First-principles data

## Y3IrO6 (space group R-3), (21-34) slab, outermost layer YO2, subsurface YIrO2, from the bulk band edges
hybrid DFT (HSE06) results
ionization potential: 4.38 eV

## Cu2GeS3 (space group Imm2), copper vacancy, in the growth that favours it most
r2SCAN with HSE06 band edges results
formation energy with Fermi level in mid gap: 0.43 eV

## NaSn2(PO4)3 (space group R-3c), Na on Sn's site
r2SCAN with HSE06 band edges results
remark: further charges may be stable
zero phonon line (electron capture at charge -2): 2.03 eV
relaxation energy (electron capture at charge -2): 1.51 eV
mean phonon energy (electron capture at charge -2): 91 meV
lower bound on the Huang Rhys factor (electron capture at charge -2): 16.6
classical barrier to nonradiative capture (electron capture at charge -2): 0.04 eV

## Ba3Al3P5 (space group R-3c), (10-11) slab, outermost layer Al, subsurface Al and P, from the bulk band edges
r2SCAN+rVV10 results
ionization potential: 4.79 eV

## In2VTe4 (space group P-3m1), (0001) slab, outermost layer Te, subsurface In, from the bulk band edges
hybrid DFT (HSE06) results
electron affinity: 3.88 eV

## Y1.25Zr3.75Ge3 (space group P63/mcm), randomly mixed alloy
DFT (r2SCAN) results
energy of formation: -0.83 eV per atom

## ordered CdSn0.5Si0.5P2 (space group I-4), phosphorus vacancy
r2SCAN with HSE06 band edges results
emission width at 300 K (electron capture at charge +1): 0.32 eV

## Ca2ZnO3 (space group Cmc21), Li on Ca's site
r2SCAN with HSE06 band edges results
remark: further charges may be stable
zero phonon line (electron capture at charge 0): 2.94 eV
relaxation energy (electron capture at charge 0): 0.80 eV
mean phonon energy (electron capture at charge 0): 57 meV
lower bound on the Huang Rhys factor (electron capture at charge 0): 14.1
classical barrier to nonradiative capture (electron capture at charge 0): 1.45 eV
emission peak if radiative (electron capture at charge 0): 2.15 eV